DFT results

crystal & symmetry & system & method & remark & result \\
\hline
polar o-HfO$_2$ with 6.25% of the cations replaced by Ce & - & (001) film at +3% biaxial strain, one quasi-random Hf30Ce2O64 cell & HSE06 on r2SCAN+rVV10 geometries & not checked against measurements & calculated band gap (counting any defect levels) 3.81 eV \\
tetragonal BaNi2As2 & I4/mmm & r2SCAN structure & PBEsol + Boltzmann transport with a constant mean free path & not checked against measurements & transverse orbital magnetoresistance Δρ/ρ (averaged over three axes, with field times mean free path at 100 T nm) 1.1 %; transverse orbital magnetoresistance Δρ/ρ (averaged over three axes, with field times mean free path at 1000 T nm) 36 %; longitudinal orbital magnetoresistance Δρ/ρ (averaged over three axes, with field times mean free path at 100 T nm) 0.26 %; longitudinal orbital magnetoresistance Δρ/ρ (averaged over three axes, with field times mean free path at 1000 T nm) 8.6 % \\
α-cristobalite SiO$_2$(101) surface with 4.9 single silanol groups per nm² & - & C atom (bonded to 3 H and C; one of 6 alike) of intact adsorbed Al(iBu)3, coverage 0.61 per nm² & r2SCAN+rVV10 & - & shortest bond length C-H 1.09 Å; longest bond length C-H 1.10 Å; bond length C-C 1.53 Å; height above the adsorbate-free surface's top heavy atom 2.9 Å \\
substitutional N on an O site near the amorphous Al$_2$O$_3$/amorphous InGaZnO$_4$ interface & - & 2.7 Å into the amorphous InGaZnO4 from interface 2 & DFT (r2SCAN) & one site in one model; the glass itself may hold the carrier; includes a wider rearrangement of the stack; an unsure charge correction; the same calculation in HSE06 missed its lab check & transition level above valence band of amorphous InGaZnO4 (+3/+2) 0.71 eV \\
clean (010) surface of orthorhombic NiSi (Pnma, b < a and b < c) & - & HfCl4 adsorbed on a full inhibitor layer of aniline (bound by aniline → C6H6N* + H*; 2.7 per nm²), 1.13 nm² cell & transition-state theory on optB88-vdW//r2SCAN+rVV10 & not checked against measurements; the slab has a lower form; with estimated vibrations & Arrhenius activation energy of molecular desorption (250 °C) 1.12 eV; log10 of the rate constant of molecular desorption in s⁻¹ (150 °C) 4.6; log10 of the rate constant of molecular desorption in s⁻¹ (250 °C) 7.2; log10 of the rate constant of molecular desorption in s⁻¹ (350 °C) 8.9 \\
gas-phase reaction GaMe2(acac) → GaMe2 + acac & - & acac: acetylacetonato & ωB97M-V//PBE0-D3(BJ) & not checked against measurements & bond dissociation enthalpy at 298 K 453.1 kJ/mol; Gibbs energy of reaction at 298 K and 1 bar 390 kJ/mol; Gibbs energy of reaction at 500 K and 1 bar 347 kJ/mol; Gibbs energy of reaction at 700 K and 1 bar 304 kJ/mol \\
gaseous NbF5(PH3)⁻ & - & doublet, anion of: pentafluoro(phosphine)niobium & ωB97X-D3(BJ) & - & largest F-Nb-P angle 176 degrees \\
a-InGaO (In:Ga = 3:1) & - & O atom (bonded to 3 In and 1 Ga; 3.20 Å from the defect) at an O vacancy (charge 0; the missing O was bonded to 3 In and 1 Ga; nearest metals Ga at 1.5 Å, In at 1.8 Å, In at 2.4 Å, In at 3.3 Å and Ga at 3.3 Å) & DFT (r2SCAN) & not checked against measurements; a learned potential made the glass; with the core hole its sign may differ & initial-state O 1s binding-energy shift (relative to its element's mean in the defect-free film) -0.07 eV; initial-state O 1s binding-energy shift (relative to the same atom without the defect) -0.09 eV \\
4H-SiC & - & H–C complex (H$_{i}$–C$_{Si}$), 4H polytype, charge 0, spin 1/2, on the hexagonal site of Si, about Cs symmetry, nucleus: C with 1 C at 1.57 Å and 3 Si at 1.91 to 2.00 Å, 1.57 Å from the atom with the most spin & r2SCAN on HSE06 geometries & - & net spin on the atom (in its Voronoi cell) -0.004 electrons \\
polar o-HfO$_2$ with 6.25% of the cations replaced by Al and 1.56% of the O sites left vacant as compensation & - & clamped to the polar phase's (001) plane at +3% biaxial strain, in its own lowest orientation, one quasi-random Hf30Al2O63 cell & DFT (r2SCAN) & not checked against measurements & shortest edge of the pseudocubic cell 4.941 Å; middle edge of the pseudocubic cell 5.161 Å; longest edge of the pseudocubic cell 5.401 Å \\
(0001)-oriented α-Al$_2$O$_3$ with a hydroxylated surface, 15.3 bridge-bonded OH per nm² & - & reaction (O)2Al(OiPr)* + H2O → (O)2Al(OH)* + iPrOH (co-reactant's ligand exchange; following O-H* + AlMe2(OiPr) → O-AlMe(OiPr)* + CH4 and then O-H* + O-AlMe(OiPr)* → (O)2Al(OiPr)* + CH4; the grafted Al is bonded to one Al, two O and one OH of the surface), 1.37 nm² cell & transition-state theory on HSE06-D3(BJ)//r2SCAN+rVV10 & r2SCAN+rVV10 missed its lab check on barriers; the products lie above the transition state & log10 of the rate of crossing the barrier in s⁻¹ (from the gas at 1 Torr, per free site, 100 °C) 3.5; log10 of the rate of crossing the barrier in s⁻¹ (from the gas at 1 Torr, per free site, 200 °C) 3.2; log10 of the rate of crossing the barrier in s⁻¹ (from the gas at 1 Torr, per free site, 300 °C) 3.0; log10 of the rate of crossing the barrier in s⁻¹ (from the gas at 1 Torr, per free site, 400 °C) 2.9; log10 of the rate constant of crossing the barrier in s⁻¹ (from the adsorbed state, 100 °C) 6.0; log10 of the rate constant of crossing the barrier in s⁻¹ (from the adsorbed state, 200 °C) 7.6 \\
the reaction Hf(NH)Br* → HfNBr* + H* on Hf/N-terminated HfN(100) & - & - & rev-vdW-DF2 & the program warned about an electronic state; the barrier may be too low, as DFT didn't follow the whole path & N-H distance in the transition state (breaking bond) 1.48 Å; magnitude of the transition state's imaginary frequency (rigid slab) 1251 cm-1; net Bader charge on the adsorbate in the transition state -0.78 e; zero-point correction to the forward barrier -0.12 eV \\